| formula | symmetry | system | theory | remark | density of states within about 0.2 eV of the Fermi level [states/eV per atom] |
|---|---|---|---|---|---|
| Ga5Ge(0 1 0) surface | #65 | 11.9 Å film | LDA | doubtful | 0.436 |